Simulation summary

solid Zr(C8H8F3)2Cl2 (C8H8F3 has SMILES FC(F)(F)CC[c-]1cccc1), molecular solid crystallizing in C2/c, primitive cell containing 2 formula units / rev-vdW-DF2 (remark: this method missed its lab check on differences between like compounds; this functional's sublimation energies depend on the pseudopotentials) / magnitude of the static lattice energy (vibrations neglected) 158.2 kJ/mol / estimated sublimation enthalpy ΔH_sub at 298 K (static ΔE_sub − 2RT) 153.2 kJ/mol / E(unrelaxed isolated molecule) − E(crystal per molecule) 168.3 kJ/mol / energy of the gas-phase optimised molecule relative to the isolated molecule in its crystal conformation -10.1 kJ/mol
solid Ga(C10H18N3)H2 (C10H18N3 has SMILES CN(C)Cc1ccc(CN(C)C)[n-]1), hypothetical molecular crystal isostructural with its aluminum counterpart, space group P21/c, 4 formula units per primitive cell / r2SCAN+rVV10//rev-vdW-DF2 (remark: the same calculation in rev-vdW-DF2 missed its lab check on differences between like compounds) / magnitude of the static lattice energy (vibrations neglected) 100.2 kJ/mol / estimated sublimation enthalpy ΔH_sub at 298 K (static ΔE_sub − 2RT) 95.3 kJ/mol
solid Mo(C9H15N2Si)2O2 (C9H15N2Si has SMILES Cc1cccc([N-][Si](C)(C)C)n1), molecular solid crystallizing in P21/c, primitive cell containing 4 formula units / rev-vdW-DF2 (remark: this method missed its lab check on differences between like compounds; this functional's sublimation energies depend on the pseudopotentials) / magnitude of the static lattice energy (vibrations neglected) 162.7 kJ/mol / estimated sublimation enthalpy ΔH_sub at 298 K (static ΔE_sub − 2RT) 157.8 kJ/mol / E(unrelaxed isolated molecule) − E(crystal per molecule) 169.8 kJ/mol / energy of the gas-phase optimised molecule relative to the isolated molecule in its crystal conformation -7.1 kJ/mol
sublimation 1/2 Al2(NHtBu)2(NMe2)4(s) → AlC8H22N3(g), molecular solid crystallizing in P21/c, primitive cell containing 2 formula units / r2SCAN+rVV10//rev-vdW-DF2 (remark: the same calculation in rev-vdW-DF2 missed its lab check on differences between like compounds) / magnitude of the static lattice energy (vibrations neglected) 199.0 kJ/mol / estimated sublimation enthalpy ΔH_sub at 298 K (static ΔE_sub − 2RT) 194.0 kJ/mol